First-principles data

[r2SCAN+rVV10] hydroxylated monoclinic HfO2(-111) (2.3 terminal OH and 2.3 bridging OH per nm²) with adsorbed SF4, non-dissociative adsorption, θ = 0.76 nm⁻² (remark: partly dissociated, with a bond stretched by over 18%; at best metastable, as a reacted form is lower in r2SCAN+rVV10): net Bader charge on the adsorbate = -0.17 e, vacuum level shift on adsorption = -0.01 eV
[r2SCAN+rVV10] HfCl4 adsorbed on an α-cristobalite SiO2(101) slab carrying 4.9 Si-H per nm², non-dissociative adsorption, θ = 0.61 nm⁻²: net Bader charge on the adsorbate = 0.01 e, vacuum level shift on adsorption = 0.07 eV
[rev-vdW-DF2] SiH3N(CH3)2 adsorbed on Si-terminated CoSi2(111) precovered with 16.1 Si per nm², 1.12 nm² cell: net Bader charge on the adsorbate = -0.04 e, work function change on adsorption = -1.33 eV, highest harmonic wavenumber of the adsorbate = 3027 cm-1
[rev-vdW-DF2] CH3N(CH2)CHCHN(CH3)CH3 on Ni-terminated delta-Ni2Si(100) (axes b < a < c): net Bader charge on the adsorbate = 0.11 e, work function change on adsorption (one adsorbate per 1.05 nm²) = -1.37 eV, highest harmonic wavenumber of the adsorbate = 3088 cm-1
[r2SCAN+rVV10] AlMeCl2 adsorbed on bare Mo(110), non-dissociative adsorption, θ = 0.89 nm⁻² (remark: at best metastable, as a reacted form is lower in r2SCAN+rVV10): net Bader charge on the adsorbate = -0.29 e, work function change on adsorption = -0.10 eV
[r2SCAN+rVV10] EtOH adsorbed on bare β-Si3N4(0001), non-dissociative adsorption, θ = 0.67 nm⁻² (remark: the surface is metastable, as it has a lower form; at best metastable, as a reacted form is lower in r2SCAN+rVV10): net Bader charge on the adsorbate = 0.04 e, vacuum level shift on adsorption = -0.64 eV
[rev-vdW-DF2] adsorbed HF on Rh(111) with preadsorbed F at 13.9 atoms/nm², 1.01 nm² of surface per periodic cell (remark: an adsorbed state may be short-lived): net Bader charge on the adsorbate = 0.02 e, work function change on adsorption = -0.28 eV, highest harmonic wavenumber of the adsorbate = 3130 cm-1
[rev-vdW-DF2] Mo(N(CH3)2) adsorbed on Mo/N-terminated β-Mo2N(001): net Bader charge on the adsorbate = -0.14 e, work function change on adsorption (one adsorbate per 1.08 nm²) = -0.56 eV, highest harmonic wavenumber of the adsorbate = 3009 cm-1
[rev-vdW-DF2] AlHCp adsorbed on Al-terminated Al3Ti(110): net Bader charge on the adsorbate = -0.72 e, work function change on adsorption (one adsorbate per 1.4 nm²) = -0.36 eV, highest harmonic wavenumber of the adsorbate = 3132 cm-1
[rev-vdW-DF2] HCO adsorbed on the Si-terminated (112) surface of tetragonal MoSi2: net Bader charge on the adsorbate = -1.66 e, work function change on adsorption (one adsorbate per 1.24 nm²) = 0.08 eV, highest harmonic wavenumber of the adsorbate = 2965 cm-1
[r2SCAN+rVV10] WF6 adsorbed at the bare (-111) face of monoclinic ZrO2, non-dissociative adsorption, θ = 0.75 nm⁻² (remark: at best metastable, as a reacted form is lower in r2SCAN+rVV10): net Bader charge on the adsorbate = -0.41 e, vacuum level shift on adsorption = 0.55 eV
[rev-vdW-DF2] cyclo[C(CH)CHCHCHCH]* on Ir(111): net Bader charge on the adsorbate = -0.28 e, work function change on adsorption (one adsorbate per 1.03 nm²) = -1.15 eV, highest harmonic wavenumber of the adsorbate = 3107 cm-1
[r2SCAN+rVV10] octafluorocyclobutane adsorbed on hydroxylated α-Al2O3(0001), with 15.3 bridging OH per nm², non-dissociative adsorption, θ = 0.73 nm⁻²: net Bader charge on the adsorbate = -0.02 e, vacuum level shift on adsorption = 0.01 eV
[r2SCAN+rVV10] SiBr4 on O-precovered Ru(0001) (quarter monolayer, hcp hollows, 2×2 periodicity), non-dissociative adsorption, θ = 0.99 nm⁻² (remark: at best metastable, as a reacted form is lower in r2SCAN+rVV10): net Bader charge on the adsorbate = 0.34 e, work function change on adsorption = -0.26 eV
[rev-vdW-DF2] CH2NH2 adsorbed on the Al/Rh-terminated RhAl(110) surface: net Bader charge on the adsorbate = -0.34 e, work function change on adsorption (one adsorbate per 1.01 nm²) = -0.83 eV, highest harmonic wavenumber of the adsorbate = 3394 cm-1
[r2SCAN+rVV10] AlCl3 adsorbed on fluorinated anatase TiO2(101), with 5.2 terminal F and 5.2 bridging F per nm², coverage 0.86 per nm², intact: net Bader charge on the adsorbate = 0.06 e, vacuum level shift on adsorption = 0.99 eV
[rev-vdW-DF2] CH3CH(CH3)NH adsorbed on Al/Ni-terminated NiAl(110): net Bader charge on the adsorbate = -0.67 e, work function change on adsorption (one adsorbate per 0.94 nm²) = -0.65 eV, highest harmonic wavenumber of the adsorbate = 3305 cm-1
[r2SCAN+rVV10] SiMe3(NMe2) adsorbed on bare Si0.5Ge0.5(100), with buckled dimers (p(2×2)), coverage 0.82 per nm², intact (remark: one random arrangement of the alloy): net Bader charge on the adsorbate = -0.06 e, vacuum level shift on adsorption = -1.31 eV
[rev-vdW-DF2] Nb(CH3)3/NbSi2(10-12) (Si-terminated) (remark: the surface itself rearranges): net Bader charge on the adsorbate = -0.01 e, work function change on adsorption (one adsorbate per 1.53 nm²) = -0.30 eV, highest harmonic wavenumber of the adsorbate = 3011 cm-1
[rev-vdW-DF2] AlH(CH3O)/Al3Ta(110) (Al-terminated): net Bader charge on the adsorbate = -0.29 e, work function change on adsorption (one adsorbate per 1.4 nm²) = -0.22 eV, highest harmonic wavenumber of the adsorbate = 3023 cm-1
[rev-vdW-DF2] Rh(PF3)2 on MnP-type RhSi(011), Si-terminated, in the b < a < c axis setting: net Bader charge on the adsorbate = -0.40 e, work function change on adsorption (one adsorbate per 1.58 nm²) = 0.25 eV, highest harmonic wavenumber of the adsorbate = 834 cm-1
[r2SCAN+rVV10] H2O2 adsorbed at the bare (100) facet of TiN, non-dissociative adsorption, θ = 0.86 nm⁻² (remark: at best metastable, as a reacted form is lower in r2SCAN+rVV10): net Bader charge on the adsorbate = -0.08 e, work function change on adsorption = 0.30 eV
[rev-vdW-DF2] SiH2OCH(CH2N(CH3)2)(CH3) on Si-terminated NiSi2(111): net Bader charge on the adsorbate = 0.01 e, work function change on adsorption (one adsorbate per 1.15 nm²) = -0.95 eV, highest harmonic wavenumber of the adsorbate = 3089 cm-1
[rev-vdW-DF2] N(CH3)2 adsorbed on the Si-terminated (112) surface of tetragonal WSi2: net Bader charge on the adsorbate = -0.73 e, work function change on adsorption (one adsorbate per 1.24 nm²) = -0.38 eV, highest harmonic wavenumber of the adsorbate = 3007 cm-1
[rev-vdW-DF2] SiClCH3 on the Si-terminated C49-TiSi2(021) surface (a < c < b): net Bader charge on the adsorbate = 0.00 e, work function change on adsorption (one adsorbate per 1.36 nm²) = -0.17 eV, highest harmonic wavenumber of the adsorbate = 3040 cm-1
[r2SCAN+rVV10] acetylacetone (enol) adsorbed on bare Ge(100), with buckled dimers (p(2×2)), non-dissociative adsorption, θ = 0.78 nm⁻²: net Bader charge on the adsorbate = -0.84 e, vacuum level shift on adsorption = -0.22 eV
[rev-vdW-DF2] Hf(NH2)Cl3 adsorbed on the Hf/N-terminated HfN(100) surface (remark: the program warned about an electronic state): net Bader charge on the adsorbate = -0.85 e, work function change on adsorption (one adsorbate per 1.03 nm²) = 0.36 eV, highest harmonic wavenumber of the adsorbate = 3423 cm-1
[r2SCAN+rVV10] SiMe4 adsorbed on W(110), with half a layer of O in threefold hollows (2×1), non-dissociative adsorption, θ = 0.88 nm⁻²: net Bader charge on the adsorbate = -0.01 e, work function change on adsorption = -0.27 eV
[rev-vdW-DF2] atomic Co adsorbed on Co/Si-terminated CoSi(100) precovered with 6.8 SiCl per nm², 1.17 nm² cell (remark: the layer has a lower arrangement that the search missed): net Bader charge on the adsorbate = -0.34 e, work function change on adsorption = -0.18 eV, highest harmonic wavenumber of the adsorbate = 268 cm-1
[rev-vdW-DF2] P2 on the Ru/Si-terminated CsCl-type RuSi(110) surface: net Bader charge on the adsorbate = -0.64 e, work function change on adsorption (one adsorbate per 0.97 nm²) = 0.02 eV, highest harmonic wavenumber of the adsorbate = 321 cm-1
[r2SCAN+rVV10] HfBr4/α-MoO3(010) (clean surface), non-dissociative adsorption, θ = 0.77 nm⁻²: net Bader charge on the adsorbate = 0.12 e, vacuum level shift on adsorption = 0.45 eV
[r2SCAN+rVV10] AlMe3 adsorbed on GaN(0001), with OH on three in four of the top Ga atoms and H2O on the rest, coverage 0.95 per nm², intact (remark: the slab has an unscreened polarization field; the surface is metastable, as it has a lower form; at best metastable, as a reacted form is lower in r2SCAN+rVV10): net Bader charge on the adsorbate = 0.06 e, vacuum level shift on adsorption = 0.66 eV